At the DFT (r2SCAN) level, orthorhombic W2MoCo3 (Pmm2) ((010) plane strained biaxially by +2.4%) (remark: doubtful) shows an energy relative to the unstrained structure of 10.47 meV atom⁻¹.
According to HSE06+D3, monoclinic C5H4N2O2 (P2_1/m) (uniaxial [010] strain of -3%, laterally clamped) (remark: doubtful) has a hole effective mass m_h* harmonically averaged over directions of 6.371 mₑ.
According to TASK, rhombohedral Pb3Nb2O8 (R-3m) has a hole effective mass m_h* harmonically averaged over directions of 0.987 mₑ.
According to DFT (r2SCAN), tetragonal Na2HfTaO6 (P4/mmm) has an average volume per atom of 13 Å3/atom.